Calculated properties

Q: What does HISS give for the O-site F dopant in low-density a-InGaZnO4 (5.53 g/cc) (remark: a learned potential made the glass; not checked against measurements)?
A: The site-to-site spread (1σ) in the reaction energy of filling V_O from ½F2 (empty q = 0, filled q = +1, EF at the CBM) is 0.34 eV and the site-to-site spread (1σ) in the reaction energy of filling V_O from ½F2 (empty q = +2, filled q = +1, EF at the CBM) is 0.48 eV.